Simulation summary

Crystal & Symmetry & Case & Method & Result \\
\hline
Ti4Ru5In & #123 & - & DFT-r2SCAN & unscreened plasma energy of free electrons 3.87 eV; least unscreened plasma energy over polarisations 2.86 eV; lowest plasmon 12.57 eV; sunlight absorbed by an opaque piece 44 %; daylight through a 10 nm film 11 %; width of hyperbolic range 0.00 eV \\
SrZnBiH & #156 & - & r2SCAN shifted to the HSE06 gap & refractive index at long wavelengths 3.34; electronic permittivity 11.2; refractive index at 589 nm 3.81; birefringence at long wavelengths 0.605; birefringence at 589 nm 0.695; onset of direct absorption at 1 per μm 1.15 eV \\
CrMnP & #189 & - & DFT-r2SCAN & formation energy -0.47 eV/atom \\
Sc4Ni2Pt & #166 & - & DFT-r2SCAN & permittivity at 633 nm (ε1) -0.48; permittivity at 633 nm (ε2) 12 \\
Y6BiAs2Te3 & #12 & - & r2SCAN+rVV10 & elastic constant (C11) 150 GPa; elastic constant (C12) 23.8 GPa; elastic constant (C13) 30.3 GPa; elastic constant (C22) 126 GPa; elastic constant (C23) 60.9 GPa; elastic constant (C33) 117 GPa \\
LaRh2ZnSi & #129 & - & DFT-r2SCAN & interband ε2 (0.5 eV) 55; interband ε2 (0.75 eV) 42; interband ε2 (1 eV) 28; interband ε2 (1.25 eV) 24; interband ε2 (1.5 eV) 25; interband ε2 (2 eV) 20 \\
LaAgSn2 & #63 & - & DFT-r2SCAN & states at the Fermi level per eV per atom of its element (La 5d) 0.56; states at the Fermi level per eV per atom of its element (La 4f) 0.17; states at the Fermi level per eV per atom of its element (Ag 4d) 0.049; states at the Fermi level per eV per atom of its element (Sn 5s) 0.079; states at the Fermi level per eV per atom of its element (Sn 5p) 0.27 \\
CaIr2Al3 & #63 & - & DFT-r2SCAN & unscreened plasma energy of free electrons 3.68 eV; least unscreened plasma energy over polarisations 3.51 eV; lowest plasmon 16.59 eV; plasmonic quality −ε1/ε2 at 633 nm 0.63; sunlight absorbed by an opaque piece 40 %; daylight through a 10 nm film 45 % \\
CuMg2O3 & #71 & - & DFT-r2SCAN & mean field temperature 442 K; Curie Weiss temperature -366 K; magnon bandwidth 331 meV; fastest magnon speed 190 km/s; slowest magnon speed 6.4 km/s \\
Sc6CoRh2 & #69 & - & DFT-r2SCAN & mean Bader charge (Sc) 1.15 e; mean Bader charge (Co) -1.94 e; mean Bader charge (Rh) -2.48 e \\
AgVF5 & C2/c & - & r2SCAN+U shifted to the HSE06 gap & refractive index at long wavelengths 1.71; electronic permittivity 2.92; refractive index at 589 nm 1.78; birefringence at long wavelengths 0.271; birefringence at 589 nm 0.349; onset of direct absorption at 1 per μm 2.84 eV \\
LaMg3Rh4 & #123 & - & DFT-r2SCAN & absorption of a small sphere in water (400 to 700 nm) 18 μm²/μm³; absorption of a small sphere in water (700 to 1350 nm) 5.2 μm²/μm³ \\
In3AsS3 & Cm & - & GW (G0W0 from r2SCAN) & calculated band gap 1.50 eV \\
rucklidgeite (PbBi2Te4) & - & - & r2SCAN + spin-orbit coupling & valence spin splitting 0.00 meV; valence spin splitting coefficient α 0.00 eV Å; conduction spin splitting 0.00 meV; conduction spin splitting coefficient α 0.00 eV Å \\
Cs3SbTe4 & #217 & recoil-free γ-ray resonance absorption by antimony-121 & r2SCAN+rVV10 & isomer shift against InSb (Sb) 0.59 mm/s; quadrupole coupling (Sb) 0.00 mm/s \\
MgHfAuIn & P4mm & - & DFT-r2SCAN & interband ε2 (3 eV) 20; interband ε2 (5 eV) 5.1 \\